Task: estimate the hybrid DFT (HSE06) result for Ge on Al's site in alpha-Al2O3 (R-3c) (charge 0, spin 1/2, about C3 symmetry, nucleus: Al with 6 O at 1.84 to 1.99 Å, 3.46 Å from the atom with the most spin, mean of 3 alike) (remark: this charge is never the stable one; the isotropic part lacks core polarization).
Answer: isotropic ²⁷Al hyperfine coupling a 3.20 MHz and axial ²⁷Al hyperfine coupling b (A∥ = a + 2b) 0.73 MHz